Calculated properties

Crystal  Space group  Functional  Remark  Result
V6Si2O13  P-1  r2SCAN+U  the magnetic order is undecided  max. atomic moment 1.48 Bohr magnetons; saturation magnetization 0.00 T
AlCrZr₁₂N₁₆  No. 123  GGA-PBEsol  the magnetic order is undecided  max. atomic moment 2.10 Bohr magnetons; saturation magnetization 0.00 T; abs((N_↑ − N_↓)/(N_↑ + N_↓)) at EF 0.00 %; energy gain of the FM state over the most stable alternative spin configuration -2 meV per magnetic atom
MnCoIr4Al2  P4/mmm  r²SCAN  -  max. atomic moment 3.65 Bohr magnetons; saturation magnetization 0.00 T; abs((N_↑ − N_↓)/(N_↑ + N_↓)) at EF 0.00 %; energy gain of the FM state over the most stable alternative spin configuration -11 meV per magnetic atom
Bi₄Ni₂O₉  No. 33  r2SCAN+U  -  max. atomic moment 1.67 Bohr magnetons; saturation magnetization 0.00 T; energy gain of the FM state over the most stable alternative spin configuration -41.7 meV per magnetic atom
CeMnO₃ perovskite  No. 62  r²SCAN  -  max. atomic moment 3.48 Bohr magnetons; saturation magnetization 0.96 T; abs((N_↑ − N_↓)/(N_↑ + N_↓)) at EF 100 %; energy gain of the FM state over the most stable alternative spin configuration 4 meV per magnetic atom
V₂Mn₅Co₂Ga₃  No. 119  r²SCAN  -  max. atomic moment 3.52 Bohr magnetons; saturation magnetization 0.12 T; abs((N_↑ − N_↓)/(N_↑ + N_↓)) at EF 33 %
FeTi₆SbO₁₆  No. 47  r2SCAN+U  -  max. atomic moment 4.01 Bohr magnetons; saturation magnetization 0.00 T; energy gain of the FM state over the most stable alternative spin configuration -9 meV per magnetic atom
Sr₄Ta₃VO₁₂  No. 128  r²SCAN  -  max. atomic moment 1.84 Bohr magnetons; saturation magnetization 0.09 T; abs((N_↑ − N_↓)/(N_↑ + N_↓)) at EF 100 %; energy gain of the FM state over the most stable alternative spin configuration 8 meV per magnetic atom
Th2S3-type Ti₂O₃  -  r2SCAN+U  -  max. atomic moment 0.58 Bohr magnetons; saturation magnetization 0.00 T; energy gain of the FM state over the most stable alternative spin configuration -67 meV per magnetic atom
Co₃Pt₄O₈Cl₆  No. 147  r2SCAN+U+rVV10  the magnetic order is undecided  max. atomic moment 2.68 Bohr magnetons; saturation magnetization 0.30 T; energy gain of the FM state over the most stable alternative spin configuration 0.0 meV per magnetic atom
MgMn(BO3)2  R-3  r2SCAN+U  -  max. atomic moment 2.66 Bohr magnetons; saturation magnetization 0.00 T; energy gain of the FM state over the most stable alternative spin configuration -1 meV per magnetic atom
Co₂Ni₁₃  No. 2  r²SCAN  -  max. atomic moment 2.00 Bohr magnetons; saturation magnetization 0.97 T; abs((N_↑ − N_↓)/(N_↑ + N_↓)) at EF 72 %; energy gain of the FM state over the most stable alternative spin configuration 51 meV per magnetic atom
Ru₂O₃F  No. 38  SCAN  -  max. atomic moment 0.59 Bohr magnetons; saturation magnetization 0.06 T; abs((N_↑ − N_↓)/(N_↑ + N_↓)) at EF 42 %
NiPtO₄  No. 65  r2SCAN+U  the magnetic order is undecided  max. atomic moment 1.49 Bohr magnetons; saturation magnetization 0.00 T; abs((N_↑ − N_↓)/(N_↑ + N_↓)) at EF 0.00 %; energy gain of the FM state over the most stable alternative spin configuration -2 meV per magnetic atom
Ti₂RuO₆  No. 136  r²SCAN  -  max. atomic moment 1.10 Bohr magnetons; saturation magnetization 0.00 T; energy gain of the FM state over the most stable alternative spin configuration -15 meV per magnetic atom
BaFe4P12  Im-3  r²SCAN  -  max. atomic moment 0.81 Bohr magnetons; saturation magnetization 0.08 T; abs((N_↑ − N_↓)/(N_↑ + N_↓)) at EF 56 %; energy gain of the FM state over the most stable alternative spin configuration 28 meV per magnetic atom